r²SCAN predicts that rhombohedral SrCa6Zn8Os(CO3)16 (space group R-3) has a shear modulus of 42 GPa and a Young's modulus of 112 GPa.
r²SCAN+rVV10 gives trigonal MgBe2Te2Se (space group P3m1) a net moment of 0.00 μB/atom.
r²SCAN+rVV10 gives tetragonal Sr2YSe3 (space group I4/mmm) a volume of 27.6 Å³/atom.
r²SCAN+rVV10 gives trigonal Cs3Sc8Zr4O8N8(0001) (space group P3) a surface energy of 0.22 J/m2.
LDA predicts that interstitial H in Mg6Nb21C26 (space group Fm-3m) has a binding energy of one added H atom of 1.65 eV, a volume that one added H atom takes up of -1.8 Å³ and a change of the cell's net moment with one H atom added of 0.00 μB.
r²SCAN predicts that the (11-1) surface of Ni12Pt12Si22BAs (space group P1) (no spin) has a surface energy of 1.49 J/m2.
HSE gives tetragonal BaSrOTe (space group P4/nmm) a computed band gap of 2.50 eV.
r²SCAN+rVV10 predicts that K5TlBi4Se2S8 (space group R-3m) has a density of 5.05 g/cm³ and a cohesive energy of 3.26 eV/atom.
r²SCAN predicts that orthorhombic Sr3NTe (space group Cmcm) has a shear modulus of 16 GPa and a Young's modulus of 40 GPa.
r²SCAN gives hexagonal Ca3BiBO3 (space group P63/mmc) a density of 4.29 g/cm³ and a cohesive energy of 5.28 eV/atom.
r²SCAN predicts that orthorhombic NaGdTiO4(100) (space group Pbcm) has an ionization energy of 5.08 eV.
r²SCAN gives tetragonal Nb2In4Al (space group P4/mbm) a volume of 20.8 Å³/atom.
r²SCAN predicts that rhombohedral Zr10ON10 (space group R3m) has a net moment of 0.00 μB/atom.
r²SCAN predicts that orthorhombic MgV2O4(OH)2 (space group Pnma) (remark: the magnetic order is undecided) has a largest atomic moment of 0.67 μB, a magnetisation of 0.00 T and a lead of parallel spins over the best other order of -18 meV per magnetic atom.
r²SCAN predicts that hexagonal Ti8P9(10-11) (space group P63/mmc) has a work function of 4.47 eV.
HSE predicts that orthorhombic NaAlZr2N4 (space group Cmcm) has a computed band gap of 2.01 eV.
r²SCAN gives hexagonal KBaPd6 (space group P-6m2) (remark: the magnetic order is undecided) a largest atomic moment of 0.19 μB, a magnetisation of 0.01 T, a size of the spin polarisation at Fermi level of 3 % and a lead of parallel spins over the best other order of 0.0 meV per magnetic atom.
r²SCAN+U gives monoclinic Ba2Cu(AsO4)2 (space group C2/m) an energy of formation of -2.14 eV/atom.
r²SCAN+U gives triclinic Ni7Sc2O10 (space group P-1) a density of 5.80 g/cm³ and an energy above competing phases of 58 meV/atom.
r²SCAN predicts that orthorhombic Ta2NiRu(201) (space group Cmcm) has a surface energy of 2.63 J/m2.
HSE predicts that ThHf2Se6 (space group P-31m) has a computed least direct gap of 2.37 eV and a computed band gap with spin-orbit coupling of 1.87 eV.
r²SCAN+rVV10 predicts that tetragonal HfTe (space group P4/nmm) has a shear modulus of 38 GPa and a Young's modulus of 92 GPa.
r²SCAN predicts that LiHgBO3 (space group C2/c) has a shear modulus of 25 GPa and a Young's modulus of 66 GPa.
r²SCAN predicts that orthorhombic WNi9Pt2 (space group Immm) has a net moment of 0.42 μB/atom.